1. isolated neutral H–Os atom pair, head-on impact, CM-frame energies, lowest electronic state obtained: scalar-relativistic LDA (remark: not checked against measurements) classical turning point at 300 eV 0.3717 Å, classical turning point at 1000 eV 0.2237 Å, classical turning point at 3000 eV 0.130 Å
2. isolated neutral Ca–Cs atom pair, head-on impact, CM-frame energies, lowest electronic state obtained: scalar-relativistic ωB97M-V (remark: not checked against measurements) classical turning point at 1000 eV 0.611 Å, classical turning point at 3000 eV 0.4207 Å
3. an isolated pair of neutral Sr and Ta atoms, lowest electronic state found, head-on collision, by centre-of-mass energy: scalar-relativistic r²SCAN (remark: not checked against measurements) classical turning point at 300 eV 0.937 Å, classical turning point at 1000 eV 0.692 Å, classical turning point at 3000 eV 0.511 Å
4. isolated neutral O–Au atom pair, head-on impact, CM-frame energies, lowest electronic state obtained: scalar-relativistic PBE0 (remark: not checked against measurements) classical turning point at 1 eV 1.496 Å, classical turning point at 3 eV 1.429 Å, classical turning point at 10 eV 1.298 Å, classical turning point at 30 eV 1.127 Å, classical turning point at 100 eV 0.904 Å, classical turning point at 300 eV 0.697 Å
5. isolated neutral Co–In atom pair, head-on impact, CM-frame energies, lowest electronic state obtained: scalar-relativistic Hartree-Fock (remark: not checked against measurements) classical turning point at 3000 eV 0.4411 Å
6. isolated neutral Y–Os atom pair, head-on impact, CM-frame energies, lowest electronic state obtained: scalar-relativistic PBE0 (remark: not checked against measurements; lacks spin-orbit coupling, which matters here) classical turning point at 1 eV 1.718 Å, classical turning point at 3 eV 1.663 Å, classical turning point at 10 eV 1.545 Å, classical turning point at 30 eV 1.383 Å, classical turning point at 100 eV 1.160 Å
7. isolated neutral Zr–Sn atom pair, head-on impact, CM-frame energies, lowest electronic state obtained: scalar-relativistic MP2 (remark: not checked against measurements; less sure, as one determinant describes the pair poorly) classical turning point at 3 eV 1.968 Å, classical turning point at 10 eV 1.765 Å, classical turning point at 3000 eV 0.4939 Å
8. isolated neutral Ca–Pb atom pair, head-on impact, CM-frame energies, lowest electronic state obtained: scalar-relativistic CCSD(T) (remark: not checked against measurements) classical turning point at 300 eV 0.896 Å, classical turning point at 1000 eV 0.646 Å, classical turning point at 3000 eV 0.4543 Å
9. isolated neutral K–In atom pair, head-on impact, CM-frame energies, lowest electronic state obtained: scalar-relativistic r²SCAN (remark: not checked against measurements) classical turning point at 1 eV 2.357 Å, classical turning point at 3 eV 2.090 Å, classical turning point at 10 eV 1.744 Å, classical turning point at 30 eV 1.430 Å, classical turning point at 100 eV 1.100 Å, classical turning point at 300 eV 0.831 Å
10. an isolated pair of neutral Ne and Rh atoms, lowest electronic state found, head-on collision, by centre-of-mass energy: scalar-relativistic CCSD(T) (remark: not checked against measurements; less sure, as one determinant describes the pair poorly) classical turning point at 3 eV 1.712 Å, classical turning point at 100 eV 0.922 Å
11. isolated neutral Ga–Os atom pair, head-on impact, CM-frame energies, lowest electronic state obtained: scalar-relativistic r²SCAN (remark: not checked against measurements) classical turning point at 300 eV 0.885 Å, classical turning point at 1000 eV 0.663 Å, classical turning point at 3000 eV 0.4895 Å
12. isolated neutral Rb–Nb atom pair, head-on impact, CM-frame energies, lowest electronic state obtained: scalar-relativistic CCSD(T) (remark: not checked against measurements; less sure, as one determinant describes the pair poorly) classical turning point at 1 eV 2.281 Å, classical turning point at 3 eV 2.035 Å
13. isolated neutral Ag–Lu atom pair, head-on impact, CM-frame energies, lowest electronic state obtained: scalar-relativistic PBE0 (remark: not checked against measurements) classical turning point at 1000 eV 0.718 Å, classical turning point at 3000 eV 0.530 Å
14. an isolated pair of neutral Ar and Rh atoms, lowest electronic state found, head-on collision, by centre-of-mass energy: scalar-relativistic CCSD(T) (remark: not checked against measurements) classical turning point at 1000 eV 0.567 Å, classical turning point at 3000 eV 0.3876 Å
15. isolated neutral Cu–Zr atom pair, head-on impact, CM-frame energies, lowest electronic state obtained: scalar-relativistic MP2 (remark: not checked against measurements; less sure, as one determinant describes the pair poorly) classical turning point at 1 eV 1.835 Å, classical turning point at 3 eV 1.712 Å, classical turning point at 10 eV 1.504 Å, classical turning point at 30 eV 1.281 Å, classical turning point at 100 eV 1.029 Å
16. an isolated pair of neutral Ne and Mg atoms, lowest electronic state found, head-on collision, by centre-of-mass energy: scalar-relativistic r²SCAN (remark: not checked against measurements) classical turning point at 1000 eV 0.3265 Å, classical turning point at 3000 eV 0.1945 Å